DFT results

selenium monosulfide [P1], +3% biaxial (001) strain at constant perpendicular cell length
functional: rev-vdW-DF2
remark: doubtful: it relaxed to a cell whose proportions differ from the given one's by over 8%
conduction-band effective mass: 0.31 m₀

PdCo2GeSi2 [P4/mmm]
functional: MACE-MPA-0 (machine-learned potential)
remark: doubtful: it relaxed to a cell whose proportions differ from the given one's by over 8%; without LO-TO splitting
ω_max(Γ): 302 cm-1

CoCuK2H6 [P-3m1]
functional: vdW-DF3-opt1
conduction-band effective mass: 0.85 m₀

Mn4WTa5 [P4/mmm]
functional: DFT (r2SCAN)
mean density of states in a window of roughly ±0.2 eV centred on E_F: 0.461 states/eV per atom

TiIr2Ga [I4/mmm], -3% uniaxial strain along [001]
functional: vdW-DF-cx
mean density of states in a window of roughly ±0.2 eV centred on E_F: 0.253 states/eV per atom
avg. Fermi velocity v_F: 6.743 10⁵ m/s

TaSi6C3Ge4 [R3m]
functional: GFN1-xTB (tight binding)
mean density of states in a window of roughly ±0.4 eV centred on E_F: 0.367 states/eV per atom

PbTi2N [R-3m]
functional: PET-MAD-S 1.6 (machine-learned potential)
remark: without LO-TO splitting
ω_max(Γ): 500 cm-1

MnCa2O3 [Immm]
functional: DFT (r2SCAN)
a: 3.299 Å
length of lattice vector b: 4.719 Å
lattice constant c: 9.874 Å
density ρ: 3.956 g/cc
mean distance to the closest neighbouring atom: 2.292 Å
shortest O–neighbor distance in the first coordination shell: 2.264 Å